{"formula": "LiZnCl3", "sg": "C2/m, No. 12", "case": "neutral point defect V_{Zn}, calculated in a cell of 30 atoms", "xc": "HSEsol", "calculated widest gap near the Fermi level [eV]": 3.325, "calculated gap between filled and empty levels [eV]": 2.164, "net spin moment of the cell [μB]": 2, "largest spin moment on one atom [μB]": 0.756}
{"formula": "NaCaClBr2", "sg": "Cmcm, No. 63", "case": "neutral point defect Na_{Ca}, calculated in a cell of 30 atoms", "xc": "HSE06 hybrid DFT", "calculated widest gap near the Fermi level [eV]": 5.053, "net spin moment of the cell [μB]": 1, "largest spin moment on one atom [μB]": 0.118}
{"formula": "Li6CuB4O10", "sg": "P1, No. 1", "xc": "HSE06 hybrid DFT", "remark": "doubtful", "calculated widest gap near the Fermi level [eV]": 4.234}
{"formula": "Ca2HgI4", "sg": "R-3m", "xc": "GW (G0W0@r2SCAN)", "calculated widest gap near the Fermi level [eV]": 5.388, "calculated gap between filled and empty levels [eV]": 5.388}
{"formula": "Ga4Al3P7", "sg": "R3", "xc": "HISS", "calculated widest gap near the Fermi level [eV]": 2.572, "calculated gap between filled and empty levels [eV]": 2.572}
{"formula": "In3Ga4AlAs8", "sg": "Amm2, No. 38", "xc": "r2SCAN meta-GGA", "calculated widest gap near the Fermi level [eV]": 0.597, "calculated gap between filled and empty levels [eV]": 0.597}
{"formula": "diniobium pentoxide", "sg": "C2/m, No. 12", "case": "point defect Ca_{Nb}, sublattice concentration 1/8", "xc": "DD-RSH-CAM", "calculated widest gap near the Fermi level [eV]": 5.347, "calculated gap between filled and empty levels [eV]": 5.347, "net spin moment of the cell [μB]": 1, "largest spin moment on one atom [μB]": 0.634, "measured": "undoped Nb2O5 (amorphous): band gap 3.4 eV"}
{"formula": "SnGe2Si2", "sg": "Imm2", "xc": "r2SCANh", "calculated widest gap near the Fermi level [eV]": 0.648, "calculated gap between filled and empty levels [eV]": 0.648}
{"formula": "cadmium diiodide", "case": "point defect Te_{I} in a sheet, sublattice concentration 1/24", "xc": "DFT-LDA", "calculated widest gap near the Fermi level [eV]": 2.114, "calculated gap between filled and empty levels [eV]": 0.000}
{"formula": "K2CdGeO4", "sg": "I-4, No. 82", "case": "point defect In_{Ge}, sublattice concentration 1/4", "xc": "HSE06 hybrid DFT", "calculated widest gap near the Fermi level [eV]": 2.800, "calculated gap between filled and empty levels [eV]": 0.703, "net spin moment of the cell [μB]": 1, "largest spin moment on one atom [μB]": 0.216}
{"formula": "InAl9Sb10", "sg": "P1, No. 1", "xc": "DFT (PBEsol)", "calculated widest gap near the Fermi level [eV]": 1.047, "calculated gap between filled and empty levels [eV]": 1.047}
{"formula": "PbSn3S4", "sg": "Pm, No. 6", "case": "neutral point defect V_{S} (site 2 of 4), calculated in a cell of 32 atoms", "xc": "r2SCAN+rVV10", "calculated widest gap near the Fermi level [eV]": 0.647, "calculated gap between filled and empty levels [eV]": 0.647}